Simulation summary

Task: estimate the harmonic transition-state theory on rev-vdW-DF2 result for the reaction Ir(EtCp)(cod)* → Ir(cod)* + (EtCp)* on Ir(111) precovered with 5.6 CO per nm² (1.61 nm² cell, cod: 1,5-cyclooctadiene) (remark: this method missed its lab check on clean surfaces' barriers; the barrier may be too high, as the path starts above the reactants' lowest state; DFT didn't follow the whole path; may be too fast, as any rise to the separated fragments isn't counted).
Answer: log10 of the forward rate constant in s⁻¹ at 200 °C -0.4, log10 of the forward rate constant in s⁻¹ at 300 °C 1.8 and log10 of the forward rate constant in s⁻¹ at 400 °C 3.4

Task: estimate the LAK on r²SCAN geometries result for an O atom (bonded to 3 Ga; 2.84 Å from the defect) at an O vacancy holding two H (charge +2; as one H on metal and a hydroxyl; the missing O was bonded to 3 Ga; nearest metals Ga at 1.8 Å, Ga at 2.1 Å, Ga at 2.1 Å, Ga at 3.1 Å and Ga at 3.6 Å) in amorphous ternary oxide containing indium and gallium in a mole ratio of 1 to 5 (remark: such values missed their lab check; a learned potential made the glass; the sign means little, as η is near 1).
Answer: C_Q(¹⁷O) 3.84 MHz